tantalum niobium oxide (TaNbO5) (space group Pm)
functional: revTPSS
computed Eg^dir: 2.591 eV

calcium chromite (space group Fd-3m), without spin polarization
functional: DFT-PBEsol
total energy with respect to the ferromagnetically initialized calculation: 1362 meV per Cr atom

indium gallium phosphide (In2GaP3) (space group I-4m2)
functional: PBE+SOC
computed Eg^dir: 0.836 eV

rock-salt TiC (space group Fm-3m)
functional: DFT-PBE
remark: without LO-TO splitting
highest-frequency Γ mode without LO–TO splitting: 512 cm^-1